Simulation summary

Q: What does r²SCAN+rVV10 give for a (100)-oriented TeBrCl surface in P2$_1$/c?
A: The surface energy is 0.1 J/m².

Q: What does r²SCAN give for a (111)-oriented Sm$_2$Ru$_5$Ga$_9$ surface in I4/mmm?
A: The surface energy is 1.6 J/m².

Q: What does r²SCAN give for a (211)-oriented rock-salt MnN surface?
A: The surface energy is 2.0 J/m².

Q: What does r²SCAN give for a (111)-oriented Y$_2$GaSn surface in P2$_1$/m?
A: The surface energy is 1.0 J/m².

Task: estimate the r²SCAN result for a (110)-oriented NbP surface in I4$_1$md.
Answer: surface energy 2.3 J/m²

Q: What does r²SCAN+U+rVV10 give for a (010)-oriented CrTcOF$_5$·4H$_2$O surface in P2$_1$?
A: The surface energy is 0.5 J/m².

Task: estimate the r²SCAN+rVV10 result for the (100) surface of Rb2Te5 in C2/m.
Answer: surface energy 0.3 J/m²

Q: What does GGA-PBEsol give for the (10-14) surface of Ti2Ni3Zn in P-3m1 (no spin)?
A: The surface energy is 1.9 J/m².

Q: What does r²SCAN give for a (211)-oriented C15 ZrMo$_2$ surface in Fd$\bar{3}$m?
A: The surface energy is 2.8 J/m².

Q: What does r²SCAN+rVV10 give for the (001) surface of CuIn3Sb2Te2 in P-4m2 (remark: may be polar)?
A: The surface energy is 0.8 J/m².

Q: What does r²SCAN+rVV10 give for a (110)-oriented BaCd$_2$O$_3$ surface in Pmmn?
A: The surface energy is 1.0 J/m².

Q: What does r²SCAN give for a (11$\bar{2}$3)-oriented Ti$_9$O$_2$N$_4$ surface in P$\bar{3}$c1?
A: The surface energy is 2.1 J/m².

Q: What does r²SCAN+rVV10 give for a (11$\bar{1}$)-oriented As$_4$Se$_4$ surface in P2$_1$/c?
A: The surface energy is 0.2 J/m².

Task: estimate the r²SCAN result for the (100) surface of beta-K2SO4-type Cs2SeO4 in Pnma.
Answer: surface energy 0.2 J/m²

Task: estimate the r²SCAN result for a (11$\bar{2}$6)-oriented dolomite-type CaSn(BO$_3$)$_2$ surface.
Answer: surface energy 1.0 J/m²

Q: What does r²SCAN give for a (21$\bar{3}$1)-oriented TiSe surface in P$\bar{6}$m2?
A: The surface energy is 1.1 J/m².

Task: estimate the r²SCAN+rVV10 result for a (0001)-oriented NiNb$_4$S$_8$ surface in P6$_3$/mmc.
Answer: surface energy 0.7 J/m²

Q: What does r²SCAN give for a (210)-oriented L21 Co$_2$CrAl surface?
A: The surface energy is 2.7 J/m².

Q: What does r²SCAN give for a (210)-oriented WCoB surface in Pnma (spin-restricted)?
A: The surface energy is 3.4 J/m².

Task: estimate the r²SCAN result for a (10$\bar{1}$4)-oriented TiCrC$_2$ surface in R$\bar{3}$m.
Answer: surface energy 1.5 J/m²

Task: estimate the r²SCAN+rVV10 result for a (001)-oriented Bi$_2$InSe$_4$I surface in Cmcm (remark: may be polar).
Answer: surface energy 0.5 J/m²

Q: What does r²SCAN give for a (310)-oriented Mg$_2$Rh$_5$GeB$_2$ surface in P4/mbm?
A: The surface energy is 2.1 J/m².

Task: estimate the r²SCAN+rVV10 result for a (010)-oriented NaLa(CO$_3$)$_2$ surface in Pmc2$_1$.
Answer: surface energy 0.9 J/m²

Task: estimate the r²SCAN result for a (110)-oriented NbSe$_4$ surface in P4/mcc.
Answer: surface energy 0.0 J/m²